Calculations on NiAs-type PtSn (uniaxial strain ε = -1% along [11-20]) with DFT-PBEsol yield a DOS near E_F (about ±0.2 eV) of 0.366 states/eV per atom, an average Fermi velocity of 9.688 10⁵ m/s, an E_strained − E_unstrained of 0.448 meV per atom and a σ (uniaxial, tension positive) of -0.776 GPa. Calculations on CuGaCd (Pmmm) with WC yield a DOS near E_F (about ±0.2 eV) of 0.308 states/eV per atom and an average Fermi velocity of 10.73 10⁵ m/s. With DFT-PBEsol, we obtain for PbCuO2 (P4/mmm) a DOS near E_F (about ±0.2 eV) of 0.343 states/eV per atom, an average Fermi velocity of 4.577 10⁵ m/s, a modulus of rigidity (Hill average) of 49.32 GPa, a Hill-averaged Young's modulus of 130.7 GPa, a stiffness matrix element C11 of 242.2 GPa and a stiffness matrix element C12 of 132.6 GPa. With DFT-PBE, we obtain for HfTi2VN4 (P2/m) a DOS near E_F (about ±0.2 eV) of 0.429 states/eV per atom, an electron spin polarization in an energy window around E_F of -4.90 % and a maximum spin magnetic moment on a single atom of 1.166 μ_B.